DFT results

[r²SCAN] B substituting for Si at the (211) twin boundary in C11b WSi2, substituting for Si 1.2 Å from the boundary plane, one solute atom per 0.85 nm² (remark: not checked against measurements): solute binding energy relative to a substitutional site in bulk WSi2, negative if bound = -0.36 eV